According to r2SCAN on HSE06 geometries, Si-site vanadium in 4H-carborundum (4H polytype, charge -1, spin 1, on the quasi-cubic site of Si, about C3v symmetry, nucleus: V with 4 C at 2.02 to 2.06 Å, part of the defect and with the most spin) (remark: transition-metal guests' couplings missed their lab check; the orbital term is left out, and may be large) has a ⁵¹V isotropic HFCC of -19.1 MHz and a dipolar ⁵¹V hyperfine coupling T (A∥ = a_iso + 2T) of 6.04 MHz.